DFT results

* HfTi2Zn2Al2 in C2/m, +0.75% biaxial strain in the (001) plane: DFT (r2SCAN) V/N 16 Å^3/atom
* TiCu₂Ga₅ in I4/mmm, +1% biaxial strain in the (001) plane: DFT (PBEsol) density of states within about 0.2 eV of the Fermi energy 0.308 states/eV per atom, strain energy 1.026 meV/atom, avg. in-plane stress (+ = tension) 1.129 GPa
* RbKNaSb in P6₃mc: PET-MAD-S 1.6+D3(BJ) (machine-learned potential) (remark: without LO-TO splitting) maximum zone-center phonon frequency (no LO-TO splitting) 152 cm^-1
* AgInSb in R3m: PET-OMAD-S (machine-learned potential) lowest q = 0 optical phonon frequency ν_opt (minus sign if imaginary) 47.40 cm^-1
* Rh₃IrAl₄ in P4/mmm: DFT (PBEsol) elastic stiffness constant C33 338.8 GPa, elastic stiffness constant C44 122.6 GPa, ν (Hill average) 0.287, speed of sound (longitudinal, polycrystalline) 6.184 km s⁻¹, transverse wave speed cT in a polycrystalline solid 3.377 km s⁻¹, θD^el 474.6 K
* Cs₄Au₂AsP in Amm2, -1.6% uniaxial strain along [100]: DFT (PBEsol) direction-averaged hole mass mh (harmonic mean) 0.778 m_e, strain energy 0.406 meV/atom, applied uniaxial stress (σ > 0 for tension) -0.228 GPa
* NiAu₆In₂ in C2/m: OFR2 density of states within about 0.2 eV of the Fermi energy 0.361 states/eV per atom
* Ba₃PbO₄ in Amm2: WC calculated bandgap energy 1.7 eV